[ωB97M-V//PBE0-D3(BJ)] the gas-phase reaction [InEtCl2]2 → 2 InEtCl2: dissociation enthalpy at 298 K = 138.5 kJ/mol, Gibbs energy of reaction at 298 K and 1 bar = 79 kJ/mol, Gibbs energy of reaction at 500 K and 1 bar = 36 kJ/mol, Gibbs energy of reaction at 700 K and 1 bar = -6 kJ/mol
[ωB97X-D3(BJ)] gaseous MoO2Et⁻, singlet, rearranged, anion of: ethyldioxomolybdenum: Hirshfeld charge on the Mo atom = 0.58 e, Hirshfeld charge on each O atom = -0.50 e
[HSE06 ΔSCF on r²SCAN+rVV10 geometries] hydroxyl-covered monoclinic HfO₂(1̄11) with OH densities of 2.3 nm⁻² (terminal) and 2.3 nm⁻² (bridging), O atom (bonded to H and C; donating an H bond to O) of intact adsorbed EtCOOH, coverage = 0.76/nm2 (remark: its lab check passed, but had no case like this; at best metastable, as a reacted form is lower): core-level O 1s binding energy (from the vacuum level of the adsorbate-free surface, calibrated to one measured line) = 538.19 eV, core-level O 1s binding-energy shift (relative to the substrate's own line) = 2.99 eV
[r²SCAN with HSE06 band edges + a hydrogenic model with r²SCAN's band mass] ZnInGaO₄ (space group R3m, no. 160), Zr_Zn center, growth conditions chosen to minimise the dopant's formation energy, chemical potentials of -5.1 eV (Zr) and -0.21 eV (Zn) referenced to the elements (remark: not checked against measurements): formation energy with Fermi level at valence band top (charge +1) = -1.78 eV, formation energy with Fermi level at valence band top (charge 0) = 1.22 eV
[RPBE on rescaled rev-vdW-DF2 geometries] atomic B on the Si-terminated tetragonal MoSi2(112) surface, boron coverage of 1.2 nm⁻², most stable position (remark: the same calculation in rev-vdW-DF2 missed its lab check on pure metals): adsorption energy (B taken from gaseous BH3 minus 3/2 H2, negative if exothermic) = 0.35 eV
[r2SCAN] a-InGaZnO (In:Ga:Zn = 4:2:3), O atom (bonded to 2 In and 1 Zn; 2.96 Å from the defect) at interstitial H (charge -1; as H on metal; nearest metals In at 1.8 Å, In at 2.0 Å, Ga at 2.8 Å, Zn at 3.3 Å and Zn at 3.4 Å) (remark: such values missed their lab check; a learned potential made the glass; usually not the lowest form at this charge; includes a lasting rearrangement of the glass): quadrupole coupling C_Q of ¹⁷O = 5.88 MHz, field-gradient asymmetry η = 0.25
[HSE06] α-quartz SiO2 (space group P3221), Re on Si's site, in its lowest form at each charge (remark: the supercell may bias an open shell's anisotropy; not checked against measurements): slope of the formation energy with tensile biaxial strain in the (001) plane (charge +2, Fermi level at the valence band top) = 30 meV/%, slope of the formation energy with tensile strain under uniaxial stress along [100] (charge +2, Fermi level at the valence band top, minimum over orientations) = 14 meV/%, slope of the formation energy with tensile strain under uniaxial stress along [100] (charge +2, Fermi level at the valence band top, maximum over orientations) = 16 meV/%
[r²SCAN-D4//ωB97X-D3(BJ)] gaseous SnHEt2, name: diethylhydridotin (remark: not checked against measurements): vertical ionization energy = 7.32 eV, adiabatic ionization energy = 6.59 eV, vertical electron affinity = 0.95 eV, adiabatic electron affinity = 1.61 eV, anion vertical detachment energy = 1.94 eV
[rev-vdW-DF2] Ti(NH₃)F₄(a) → TiF₄(a) + NH₃(a), TiN(100), N/Ti termination: Ti-N distance in the transition state (breaking bond) = 3.59 Å, magnitude of the transition state's imaginary frequency (rigid slab) = 165 cm-1, net Bader charge on the adsorbate in the transition state = -0.75 e, zero-point correction to the forward barrier = -0.04 eV
[LAK + Boltzmann transport with a constant relaxation time] ScRh3 (space group Pm-3m), r2SCAN structure (remark: the same calculation in r2SCAN missed its lab check on Hall coefficients for a constant mean free path; the mean Hall coefficient's sign depends on the scattering that is assumed): ordinary weak-field Hall coefficient at 295 K (negative if electron-like) = 1.17 ×10⁻¹⁰ m³/C
[harmonic transition-state theory on RPBE//rev-vdW-DF2] conversion of the ring species cyclo[CH₂CH₂CH₂CH₂CH₂]* to cyclo[CH₂CH₂CH₂CH₂CH]* with release of H* onto Mo(110): log10 of the backward rate constant in s⁻¹ (300 °C, per site at unit coverages) = 3.2, log10 of the reaction probability per collision from the gas (300 °C) = -13.7
[r²SCAN ΔSCF] diamond cubic Si (space group Fd-3m), Al on Si's site next to C on Si's site, charge -1, atom: Si with 3 Si at 2.34 to 2.37 Å and 1 Al at 2.47 Å, 2.5 Å from the defect (remark: such values missed their lab check; one k-point can split like atoms by about 0.3 eV; the frozen core may make Si's shifts 10 to 20% too large): core-level Si 2p binding-energy shift (relative to the perfect crystal) = -0.80 eV, initial-state part of the Si 2p shift (relative to the perfect crystal) = -0.79 eV, final-state (screening) part of the Si 2p shift (relative to the perfect crystal) = -0.01 eV
[PW6B95-D3(BJ)//ωB97X-D3(BJ)] the reactant complex of the gas-phase protolysis ScCl3 + (CH3)3CNH2 → Sc((CH3)3CNH)Cl2 + HCl, singlet (remark: not checked against measurements): enthalpy at 298 K relative to the separated reactants = -170.3 kJ/mol
[LDA] Janus S–Mo–Te monolayer (H-MoSTe) placed S face down on single-layer WSe₂ with the AbA CbC stacking pattern, anion positions in capital letters, lowest plane first, strained to remove the lattice mismatch (remark: not checked against measurements): valence band maximum relative to the vacuum above = -3.846 eV, conduction band minimum relative to the vacuum above = -3.551 eV
[rev-vdW-DF2] solid Zr(hmds)2Cl2, molecular crystal, space group P212121, 4 formula units per primitive cell, hypothetical packing copied from the Ti analogue (remark: the real compound may be bridged, and far less volatile): density = 1.307 g/cm³, shortest lattice constant = 12.572 Å, middle lattice constant = 13.259 Å, longest lattice constant = 14.717 Å
[PBEsol (partly with r²SCAN force constants) + T-matrix and Boltzmann transport] wurtzite AlN (space group P63mc), interstitial Na, charge +1, no free-carrier scattering, 1e20 defects/cm³, averaged over directions (remark: the same calculation in r2SCAN missed its lab check on dopants that give free carriers; the defect's scattering is probably a little low): lattice thermal conductivity at 300 K (with only the defect's force-constant change, as if it had no mass) = 204 W/(m K)